DFT results

* La(SeO₄)Cl (#12): DFT-r2SCAN average Bader volume per La atom 18.7 Å^3, average Bader volume per Se atom 8.2 Å^3, average Bader volume per Cl atom 31.4 Å^3, average Bader volume per O atom 16.6 Å^3
* TiTa₆Mo₂ (#12): DFT-r2SCAN L* (CIELAB colour) 77, CIE 1976 a* coordinate 3, b* value 1, C* 3
* NiCu₃ (#139): DFT-r2SCAN K0 180 GPa
* Sr6PN2Cl3 (C2/m): r2SCAN+rVV10 energy separation between the two highest valence bands 0.00 eV
* ruthenium tetrabromide (RuBr₄) (#10): r2SCAN+rVV10 per-atom electron population of the occupied Ru(4d) states 6.6, VBM-referenced center of mass of the occupied Ru 4d partial DOS -2.65 eV, per-atom electron population of the occupied Br(4p) states 5.2, VBM-referenced center of mass of the occupied Br 4p partial DOS -2.28 eV
* Nb₂Ni₂Ir (#127): DFT-r2SCAN cell volume per atom 14.1 Å³/atom
* La2PdPt6B (R-3m): DFT-r2SCAN cell volume per atom 18.8 Å³/atom
* IrAgZn₆ (#25): DFT-r2SCAN Ir-5d N(EF) per eV per Ir atom 0.55, Ag-4d N(EF) per eV per Ag atom 0.040, Zn-3d N(EF) per eV per Zn atom 0.008